With r²SCAN, we obtain for Sc2InN3 [P-3m1] a computed Eg^dir of 2.533 eV. With PBE, we obtain for MoAs [I41md] a N(E) within ~0.2 eV of EF of 0.700 states/eV per atom and a mean carrier speed at the Fermi energy of 3.474 10⁵ m/s. With PBE+D3(BJ), we obtain for In4TeSeS2 [P3m1] a frequency of the lowest Γ-point optical mode (negative values denote imaginary frequencies) of 20.49 cm-1. With PBEsol, we obtain for TaMoS3Se [P3m1, no. 156] (-0.8% equibiaxial strain in (0001)) a computed bandgap of 0.00 eV. With PBE+D3(BJ), we obtain for ZrSSe [P3m1, no. 156] a C33 of 47.31 GPa and a C44 of 13.57 GPa. Calculations on trigonal Te [P3221] (+1.6% uniaxial strain along [11-20], other dimensions held) with PBEsol yield an average distance from each atom to its closest neighbor of 2.898 Å, a smallest first-neighbour distance of tellurium of 2.898 Å and a longest Te bond length in the first coordination shell of 2.900 Å. Calculations on zinc blende magnesium selenide with GW (G0W0@PBE) yield a computed Eg^dir of 4.163 eV. In experiments on MgSe (F-43m), the band gap is 4.05 eV (zinc blende, 300 K). With GFN1-xTB (tight binding), we obtain for Al5P3As2 [R3m, no. 160] a frequency of the lowest Γ-point optical mode (negative values denote imaginary frequencies) of 41.18 cm-1.